1. a-In-Zn-O (cation ratio In:Zn = 1:3), O atom (bonded to 4 Zn; 3.25 Å from the defect) at an O vacancy (charge 0; the missing O was bonded to 1 In and 3 Zn; nearest metals Zn at 1.8 Å, Zn at 1.9 Å, In at 2.2 Å, Zn at 2.8 Å and Zn at 3.4 Å): DFT-r2SCAN (remark: not checked against measurements; a learned potential made the glass; with the core hole its sign may differ) initial-state oxygen 1s core-electron binding energy minus its mean value in the film without defects 0.13 eV, O 1s binding energy shift in the initial-state approximation, relative to the same atom without the defect 0.01 eV
2. Au (gold) (Fm-3m), C at a vacancy trap site: PBEsol on rescaled r2SCAN geometries (remark: not checked against measurements) log₁₀ cv for 50% C trapping at 100 °C (cv in vacancies per host atom) -4.1, log₁₀ cv for 50% C trapping at 400 °C (cv in vacancies per host atom) -2.6, log₁₀ cv for 50% C trapping at 800 °C (cv in vacancies per host atom) -1.9
3. clean wurtzite ZnO(10-10), surface Zn atom (bonded to 3 O, and to N of the adsorbate; 0.1 Å above the adsorbate-free surface's top heavy atom) beside the adsorbed product of the step SiH3* → SiH2* + H* (earlier: SiH3(NiPr2) dissociates at its bond to NiPr2), coverage = 0.75/nm2: HSE06 ΔSCF on r2SCAN+rVV10 geometries (remark: its lab check passed, but had no case like this; the product may have lower forms) EB(Zn 2p3/2) − EB(substrate Zn 2p3/2) -0.16 eV
4. uncovered (0001) face of ruthenium, gain peak (mostly the antisymmetric C-H stretch of CH3 bonded to N) in the infrared difference spectrum (after less before, reacting groups only, field normal to the surface, 20 cm-1 line width) of the step NMe2* → MeN=CH2* + H* (earlier: NMe2 is adsorbed alone), A_cell = 1.0 nm²: r2SCAN+rVV10 (remark: not checked against measurements; the product may have lower forms) increase in infrared intensity per cell (equivalent single line of the same height) 22 km/mol
5. amorphous Ga-Zn oxide (Ga:Zn = 1:5), H atom (of a hydroxyl; nearest O at 0.968 and 3.02 Å; its O has Zn at 2.02 Å (which has 4 O), Zn at 2.10 Å (4 O), Zn at 2.10 Å (4 O)) at an O vacancy holding two H (charge +2; as one H on metal and a hydroxyl; the missing O was bonded to 1 Ga and 3 Zn; nearest metals Ga at 1.8 Å, Zn at 1.9 Å, Zn at 2.5 Å, Ga at 3.2 Å and Zn at 3.2 Å): DFT-r2SCAN (remark: such values missed their lab check, which had only other elements; a learned potential made the glass) ²H quadrupole coupling constant C_Q 0.301 MHz, asymmetry ηQ of the quadrupole coupling tensor 0.02
6. α-cristobalite SiO2(101) with 4.9 single silanols per nm², band of the rock of CH3 bonded to N (mixed with the rock of CH3 bonded to C; the higher in wavenumber of 2 such; one mode per cell) at the reacting site before the step O-Hf(NEtMe)(OH)2* + H2O → O-Hf(OH)3* + HNEtMe (earlier: Hf(NEtMe)4 binds at O-H and loses NEtMe as HNEtMe, then H2O replaces the grafted group's NEtMe with OH, releasing HNEtMe (twice)), 1.6 nm² cell: DFT-PBEsol (remark: such values missed their lab check in r2SCAN+rVV10) harmonic frequency ω 1199 1/cm
7. F-adsorbed Rh(111) (θ = 5.4 F/nm², initially adsorbate-free surface), reaction HF(g) → F(surface) + 1/2 H2(g), A = 0.75 nm² per surface cell: rev-vdW-DF2//r2SCAN+rVV10 (remark: r2SCAN+rVV10 missed its lab check; r2SCAN+rVV10's magnetism here may be an artefact) mean energy change of the reaction on going from zero to this coverage 0.18 eV
8. Ni(dmap)2 adsorbed on Al/Ni-terminated NiAl(110) precovered with 4.9 Al(CH3) per nm², 1.64 nm² cell, dmap: 1-dimethylamino-2-propoxide: rev-vdW-DF2 (remark: the layer rearranges into a higher form than its reference, and a lower one may exist; an adsorbed state may be short-lived) d_min(O–Al), adsorbate O to surface Al 1.91 angstrom, C–C bond distance in the adsorbate 1.52 angstrom, maximum Ni–O bond distance in the adsorbate 1.96 angstrom, maximum C–O bond distance in the adsorbate 1.45 angstrom, maximum Ni–N bond distance in the adsorbate 1.95 angstrom, maximum C–N bond distance in the adsorbate 1.50 angstrom
9. (111)-oriented TiN with O on every N site of the next growth layer and H attached to one of every three such O atoms, Hf atom (in C12H35HfN4; bonded to 4 N, and to O of the surface) of reacted Hf(NEtMe)4 (turned into C12H35HfN4 (with H3 from the slab, on O)), coverage = 0.62/nm2: PBEsol ΔSCF on r2SCAN+rVV10 geometries (remark: not checked against measurements; an idealized termination; other products may be lower; less sure for a transition metal in a compound) core-level Hf 4f7/2 binding-energy shift (relative to Hf bonded to 4 N in gaseous Hf(NEtMe)4, after adding the adsorbate-free surface's work function) 0.47 eV
10. amorphous In-Ga oxide (In:Ga = 1:5), O atom (bonded to 3 Ga; 2.68 Å from the defect) (the lower in coupling of 2 such) at an O vacancy holding two H (charge 0; as two H on metals; the missing O was bonded to 3 Ga; nearest metals Ga at 1.9 Å, Ga at 2.0 Å, Ga at 2.1 Å, Ga at 3.7 Å and Ga at 3.9 Å): HSE06 on r2SCAN geometries (remark: such values missed their lab check; a learned potential made the glass) oxygen-17 quadrupolar coupling C_Q 3.79 MHz
11. β-Ga2O3 (C2/m), Hf on Ga's site next to Zn on Ga's site, charge +1, spin 1/2, on the Ga site with 4 O at a mean 1.84 Å and the Ga site with 6 O at a mean 2.00 Å, about C1 symmetry, nucleus: Zn with 4 O at 1.90 to 1.98 Å, part of the defect, 1.98 Å from the atom with the most spin: r2SCAN on HSE06 geometries (remark: the isotropic part lacks core polarization) isotropic part of the zinc-67 hyperfine coupling -11.0 MHz, ⁶⁷Zn anisotropic hyperfine constant b (A∥ = a + 2b) -1.83 MHz
12. oxygen interstitial (O_i) in the vicinity of the monolayer MoS2/a-Al2O3 interface, interface 1, 2.1 Å into a-Al2O3, bonds to 1 Al + 1 O (q = +2) and to 2 Al + 1 H (q = -2): HSE06+D3(BJ) (remark: one site in one model; the defect moves or rebonds away from this site) net spin magnetic moment in charge state -2 0.00 μ_B, O–H bond length, the shortest bond of the O atom, in charge state -2 0.971 angstrom, IAO atomic charge of O for the defect in charge state -2 -0.83 e
13. Si in place of Hf at the 180° domain wall on (010) in polar orthorhombic (Pca21) HfO2, with the tetragonal pattern kept and the polar layers in register, at -2% biaxial strain across the polar axis, charge 0, defect at (0, 0, 0) of the non-polar parent's cell, one defect per 52 Å² of wall: LDA on r2SCAN+rVV10 geometries (remark: not checked against measurements; the wall slides freely from some places; the wall is held partway through a step, so it depends on the defects' spacing) defect–wall interaction energy, with attraction counted as positive 0.721 eV
14. α-Al2O3 (R-3c), Ca on Al's site next to Cl on O's site, in its lowest form at each charge: DFT-r2SCAN (remark: not checked against measurements) V_rel (q = +1, EF = VBM) 22.9 Å3, Ω_rel for q = +1 with EF at the conduction-band minimum 30.9 Å3
15. amorphous oxide with a metal composition of In:Ga:Zn = 1:3:6, O atom (bonded to 2 Ga and 1 Zn at 1.85 to 1.99 Å), pristine structure from quench run 7: DFT-r2SCAN (remark: such values missed their lab check; a learned potential made the glass) oxygen-17 quadrupolar coupling C_Q 5.93 MHz, asymmetry ηQ of the quadrupole coupling tensor 0.27
16. 4H-silicon carbide, fluorine-magnesium pair (F_{C}–Mg_{Si}), 4H polytype, charge 0, spin 1/2, on the hexagonal site of C and the quasi-cubic site of Si, about C1 symmetry, nucleus: Si with 4 C at 1.87 to 1.90 Å, 3.11 Å from the atom with the most spin: DD-PBE0 on HSE06 geometries (remark: this charge is never the stable one; the isotropic part lacks core polarization) isotropic HFCC of ²⁹Si -19.2 MHz, anisotropic ²⁹Si hyperfine constant b (A∥ = a + 2b) -1.07 MHz